Computed values

The reaction O-H* + SbCl3 → O-SbCl2* + HCl (first ligand exchange) on α-cristobalite SiO2(101) surface with a single-silanol density of 4.9 nm⁻² (1.63 nm² slab cell) was studied in ωB97M-V//r²SCAN+rVV10 (remark: not checked against measurements), where its precursor-state adsorption energy before reaction (negative = bound) equals -0.68 eV, its E_rxn (separated products vs. separated reactants) equals 0.13 eV, its reaction energy at the most stable site found, from separated reactants to separated products equals -0.12 eV, its reaction energy to the adsorbed product state, referenced to the separated reactants, before desorption equals -0.20 eV and its E_des (product) equals 0.33 eV.

The reaction SiCl4(g) → SiCl3* + Cl* (dissociative adsorption) at two top atoms that face each other across a trough (bare Si and bare Si) on H-covered Si(110) surface, apart from the reacting sites (1.25 nm² slab cell) was studied in rev-vdW-DF2//r²SCAN+rVV10 (remark: not checked against measurements), where its precursor-state adsorption energy before reaction (negative = bound) equals -0.32 eV and its energy change on going from the separated reactants to the product equals -2.28 eV.